At the LAK + Boltzmann transport with a constant mean free path level, Pd<sub>5</sub>As (palladium arsenide) (space group #12) (r2SCAN-optimized geometry with lattice parameters a < b < c) (remark: the same calculation in r2SCAN missed its lab check) shows a directional mean of the ordinary Hall coefficient for ω<sub>cτ</sub> ≪ 1 at 295 K (R<sub>H</sub> < 0 for electrons) of -0.647 ×10⁻¹⁰ m³/C.
At the HSE06 on r2SCAN geometries level, an O atom (bonded to 1 In, 1 Ga and 2 Zn; 3.61 Å from the defect) at an O vacancy holding two H (charge +2; as one H on metal and a hydroxyl; the missing O was bonded to 1 In, 1 Ga and 2 Zn; nearest metals Ga at 1.8 Å, In at 2.1 Å, Zn at 2.4 Å, Zn at 2.5 Å and In at 3.5 Å) in InGaZnO<sub>4</sub> quenched into the amorphous state at 270 K ps⁻¹ (remark: such values missed their lab check; a learned potential made the glass) shows a ¹⁷O quadrupolar coupling constant C_Q of 2.75 MHz.
According to HSE06 (relaxed in HSE06) + transition-state theory with r2SCAN prefactors, a doubly H-occupied O vacancy in amorphous indium zinc oxide (In/Zn = 1/1) (average over sites) (remark: a learned potential made the glass; not checked against measurements; a larger cell would probably lower r2SCAN's barrier at most sites) has a log10(Γ/s⁻¹) of the minimum-barrier 2 H(metal) → H<sub>2</sub> transition, q = 0, T = 100 °C of -3.4, a log10(Γ/s⁻¹) of the minimum-barrier 2 H(metal) → H<sub>2</sub> transition, q = 0, T = 250 °C of 1.2 and a log10(Γ/s⁻¹) of the minimum-barrier 2 H(metal) → H<sub>2</sub> transition, q = 0, T = 400 °C of 3.8.
At the DFT-r2SCAN level, an extra H atom in amorphous TiN (in one cell, at the highest saddle of the easiest endless path, with nearby atoms N 1.40, Ti 1.78, Ti 2.26 Å away) (remark: a learned potential made the glass) shows a partial charge on hydrogen from Bader analysis of -0.10 e, a H partial volume (approx.) of 1.1 Å³ and a maximum host-atom displacement (Ti atom) of 0.20 angstrom.
At the r2SCAN+rVV10 level, Hf<sub>0.5</sub>Zr<sub>0.5</sub>O<sub>2</sub>:Ga (6.25 cat%) in the monoclinic P21/c phase with compensating V_O on 1.56% of sites (on a (001) polar-phase template at +3% epitaxial strain, in its own energetically favored orientation, one Hf<sub>15</sub>Zr<sub>15</sub>Ga<sub>2</sub>O<sub>63</sub> quasirandom configuration) shows a mean Z* of Ga of 3.46 e, a mean Z* of Hf of 5.12 e, a mean Z* of Zr of 5.21 e and a mean Z* of O of -2.57 e.
At the PBE0-D3(BJ)//ωB97X-D3(BJ) level, gaseous ZnEt(CF3) (name: ethyl(trifluoromethyl)zinc) shows a vertical IE of 9.63 eV.
At the transition-state theory on rev-vdW-DF2//r2SCAN+rVV10 level, the reaction Ru(EtCp)2 → C14H17Ru* + H* (by C-H scission; Ru(EtCp)2 = bis(ethylcyclopentadienyl)ruthenium) at a full inhibitor layer of benzaldehyde (bound by benzaldehyde → C7H5O* + ½ H2; 2.5 per nm²) on clean (0001) facet of Ru (lateral cell area 1.57 nm², under 10 Pa of gas) (remark: not checked against measurements; assumes that the H is carried off; the inhibitors move aside, over an unknown barrier; with estimated vibrations) shows a log₁₀ of the net reaction rate per surface site (s⁻¹) at 150 °C, side reactions ignored of -13.6, a log₁₀ of the net reaction rate per surface site (s⁻¹) at 250 °C, side reactions ignored of -11.3 and a log₁₀ of the net reaction rate per surface site (s⁻¹) at 350 °C, side reactions ignored of -9.7.
At the r2SCAN+rVV10 level, tetrakis(tert-butoxo)hafnium adsorbed on a full inhibitor layer of (dimethylamino)trimethylsilane (bound by SiMe3(NMe2) → SiC5H14N* + ½ H2; 2.0 per nm²), less one molecule per cell, on bare W(110) (1.48 nm² cell) (remark: not checked against measurements) shows an adsorption energy for molecular (undissociated) adsorption, negative if favourable of -1.33 eV.
According to HSE06 on r2SCAN geometries, a Zn atom (bonded to 4 O; 3.05 Å from the defect) at interstitial H (charge -1; as H on metal; nearest metals Zn at 1.7 Å, Zn at 1.8 Å, Zn at 2.5 Å, Zn at 2.6 Å and Zn at 3.0 Å) in amorphous In-Zn mixed oxide with a molar In-to-Zn ratio of 1:3 (remark: such values missed their lab check; a learned potential made the glass; usually not the lowest form at this charge; includes a lasting rearrangement of the glass) has a ⁶⁷Zn C_Q of 27.2 MHz.
According to DFT-r2SCAN, cobalt-site tungsten in CoSi<sub>2</sub> (cobalt silicide) (space group #225) (remark: not checked against measurements) has a solution energy of W relative to bulk W and bulk Co of 3.24 eV.
According to r2SCAN + T-matrix, boron-site germanium in cubic BN (charge state +1) (remark: not checked against measurements; the defect's scattering is probably a little low; a weak resonance can come from the cell's size) has a phonon-scattering resonance frequency f<sub>res</sub> of 7.7 THz.
According to PBE0-D3(BJ)/SMD//B3LYP-D4, the aqueous reaction H2O + SiH2(OH)(SiH2OH) → SiH2(OH)2 + SiH3(OH) (undissociated molecules at 1 mol/L in pure water, no explicit solvent) (remark: checked against only a few measurements) has a ΔG<sub>rxn</sub> at 25 °C of -107.6 kJ/mol.
According to ωB97M-V//ωB97X-D3(BJ), dissociative electron attachment to gas-phase AlO(OH) forming OH⁻ and AlO (remark: not checked against measurements) has an E<sub>th</sub> (thermochemical, 0 K) of 3.07 eV.
At the transition-state theory on r2SCAN+rVV10 (no better than guessing on published processes) level, the initial uptake of MoCl5 after the inhibitor aniline (100 Pa; a full layer wherever it stays) on TiN(100) (bare) versus OH-terminated a-SiO<sub>2</sub> at 4.1 per nm² (partial pressure of the precursor: 10 Pa) (remark: this method missed its lab check on sticking probabilities; first steps on ideal surfaces, not a film's selectivity; one patch of a glass that a learned potential made; the slab has a lower form; this approach missed its lab check on selectivity; uptake on SiO2 may be too low; uptake on TiN(100) is rough) shows a log10 of the uptake rate on TiN(100) over that on SiO<sub>2</sub> at 250 °C of -5.3 and a log10 of the uptake rate on TiN(100) over that on SiO<sub>2</sub> at 400 °C of -4.5.
According to DFT (LDA), rutile TiO2 with 1 S for O in 8 formula units (stress-free, space group Cm, the ideal rutile cell's axes a ≤ b) (remark: not checked against measurements) has an a-axis lattice constant of 4.634 angstrom, a b-axis length of 4.658 angstrom, a unit cell parameter c of 2.956 angstrom, a volume per f.u. of 31.86 Å³ and a maximum absolute deviation of the lattice angles α, β, γ from 90° of 2.8 °.
According to HSE06 on r2SCAN geometries, the anti-phase boundary on the (110) plane in AlSb (aluminum antimonide) (space group #216) (in-plane biaxial strain of +2% (positive = tensile)) (remark: not checked against measurements) has a planar fault energy of 400 mJ/m².
According to DFT-HSE06, Si on In's site next to interstitial O in bixbyite In2O3 (space group Ia-3) (in its lowest form at each charge) (remark: not checked against measurements) has an algebraically smallest eigenvalue of P<sub>ij</sub>, the elastic dipole tensor, in the +1 charge state with E<sub>F</sub> at the valence-band edge (positive if the crystal expands) of -7.8 eV, an intermediate principal value of the force dipole tensor (elastic dipole, positive for dilation of the crystal) in the +1 charge state, E<sub>F</sub> at the valence band top of -5.0 eV and a largest elastic dipole eigenvalue at charge +1, Fermi energy at the valence-band maximum (positive if the lattice expands) of 1.2 eV.
At the HSE06 on r2SCAN geometries level, a Ga atom (bonded to 4 O; 3.41 Å from the defect) at an O vacancy holding one H (charge +1; as H on metal; the missing O was bonded to 3 In and 1 Ga; nearest metals Ga at 1.9 Å, In at 2.2 Å, In at 2.4 Å, In at 2.5 Å and Ga at 3.4 Å) in amorphous 2:1:2 indium-gallium-zinc oxide (remark: such values missed their lab check; a learned potential made the glass) shows a NQCC C_Q for Ga-71 of -23.0 MHz.
According to B2GP-PLYP-D3(BJ)//ωB97X-D3(BJ), the electron-induced dipolar dissociation of gaseous ZrCl<sub>2</sub>Br into Br⁻ and ZrCl<sub>2</sub>⁺ (remark: not checked against measurements) has an E<sub>th</sub> (thermochemical, 0 K) of 8.66 eV.
According to transition-state theory on optB88-vdW//r2SCAN+rVV10, the reaction N-H* + WF6 → N-WF5* + HF at a full inhibitor layer of acetylacetone (enol) (bound by Hacac + NH2* → C5H7O2* + NH3; 3.4 per nm²) on amorphous Si3N4 with 4.3 NH2 and 4.3 NH per nm² (1.16 nm² cell, gas at 10 Pa) (remark: not checked against measurements; a structure isn't fully relaxed; from a constrained structure, not a true saddle; its edge-sharing tetrahedra may be unusually reactive; one patch of a glass that a learned potential made; the final products' energy is unknown; the slab has a lower form; with estimated vibrations) has a log₁₀ of the net reaction rate per surface site (s⁻¹) at 250 °C, side reactions ignored of -31.5, a log₁₀ of the net reaction rate per surface site (s⁻¹) at 400 °C, side reactions ignored of -24.3 and a log₁₀ of the net reaction rate per surface site (s⁻¹) at 550 °C, side reactions ignored of -19.6.
According to B2GP-PLYP-D3(BJ)//ωB97X-D3(BJ), gaseous ZnCl2(PMe3) (name: dichloro(trimethylphosphine)zinc) (remark: not checked against measurements) has a vertical IE of 9.35 eV, an ionization energy (adiabatic, cation in loosely held pieces) of 8.48 eV, an adiabatic electron affinity EA_ad of 0.35 eV and a vertical photodetachment energy of the anion of 1.56 eV.
At the LC-ωPBE-D3(BJ)/SMD//B3LYP-D4 with no outer waters level, the aqueous conversion of [Cu(C7H6N2)(OH)(H2O)4]⁺ (octahedral, doublet, ligand bound by 1 ring N, protonated at ring N) to [Cu(C7H6N2)(OH)(H2O)2]⁺ (square planar, doublet, ligand bound by 1 ring N, protonated at ring N) (balanced by liquid water; ligand, in any protonation state: benzimidazole) (remark: not checked against measurements) shows a standard Gibbs free energy change at 25 °C of -14.0 kJ/mol.
At the HSE06 on r2SCAN geometries level, an O atom (bonded to 3 Ga; 2.99 Å from the defect) at an O vacancy (charge 0; the missing O was bonded to 3 Ga; nearest metals Ga at 1.3 Å, Ga at 1.7 Å, Ga at 2.4 Å, Ga at 3.3 Å and Ga at 3.7 Å) in amorphous-phase Ga<sub>2</sub>O<sub>3</sub> (remark: such values missed their lab check; a learned potential made the glass) shows a ¹⁷O quadrupolar coupling constant C_Q of 4.52 MHz.
According to r2SCAN+rVV10, the reaction Hf(OiPr)4 → C12H27HfO4* + H* (by C-H scission, with the H going to the surface's N; Hf(OiPr)4 = tetraisopropoxohafnium) on bare (100) face of TiN (supercell area of 1.78 nm²) (remark: not checked against measurements) has an energy change of reaction from isolated reactants to adsorbed products of -3.00 eV.
At the PBE0-D3(BJ)//ωB97X-D3(BJ) level, the gas-phase dissociation Pt(PF3)2 → Pt(PF3) + PF3 (remark: not checked against measurements) shows a BDE at 0 K of 1.97 eV.
At the B2GP-PLYP-D3(BJ)//ωB97X-D3(BJ) level, the gas-phase dissociative ionization e⁻ + NtBu → (CH3)2CN⁺ (rearranged) + CH3 + 2 e⁻ (parent molecule: tert-butylnitrene) (remark: not checked against measurements) shows an E<sub>th</sub> (thermochemical, 0 K) of 6.80 eV.
According to HSE06 on r2SCAN+rVV10 geometries, a free-standing (010) slab of polar orthorhombic (Pca21) HfO<sub>2</sub> with 6 cation layers (polar axis ∥ c, biaxial strain ε = -3%, uncapped) (remark: not checked against measurements; the k-mesh can miss a band edge) has an E<sub>ea</sub> relative to the bulk conduction-band edge (mean of both sides) of 2.62 eV.
According to ωB97M-V without VV10//ωB97X-D3(BJ), gaseous AlPhCl (name: chloro(phenyl)aluminium) (remark: not checked against measurements) has an orientationally averaged static electronic polarizability of 17.9 Å³.
According to DFT-PBEsol, orthorhombic Pca2_1 ZrO<sub>2</sub> doped with Sn on 3.12% of the cation sites, with uncompensated vacancies on 3.12% of the O sites (0 GPa, Zr<sub>31</sub>SnO<sub>62</sub> quasirandom supercell, single configuration) (remark: not checked against measurements) has a computed band gap (counting any defect levels) of 1.5 eV.
At the B3LYP-D4/C-PCM with 12 explicit outer waters level, aqueous [Ni(C2H4O7P2)(H2O)4]²⁻ (octahedral, triplet, ligand bound by 2 phosphoryl O, protonated at alcohol O; ligand, in any protonation state: 1-hydroxyethane-1,1-diphosphonate) shows a mean coordination bond length ⟨Ni–O(phosphoryl)⟩ of 2.056 angstrom, an average nickel–water bond length of 2.123 angstrom, a number of H-bonds donated to outer-shell waters of 5 and a count of accepted hydrogen bonds from outer-sphere water of 11.
According to scalar-relativistic PBE0, an isolated neutral Kr–Sr atom pair (ΔE = E<sub>pair</sub> − ΣE_atom, lowest electronic state identified) (remark: not checked against measurements) has a two-body interaction energy at 1.3 Å separation of 69.35 eV, a two-body interaction energy at 1.4 Å separation of 49.55 eV, a two-body interaction energy at 1.5 Å separation of 35.50 eV, a two-body interaction energy at 1.6 Å separation of 25.57 eV, a two-body interaction energy at 1.8 Å separation of 13.32 eV and a two-body interaction energy at 2 Å separation of 6.924 eV.
At the r2SCAN+rVV10 level, the O<sub>2</sub> adsorption complex on clean Al(111) (coverage 0.91 per nm², reacted: split into 2 × O (on Al), 1 O-O bond opened) shows a change in nonlocal dispersion energy on adsorption of -0.12 eV.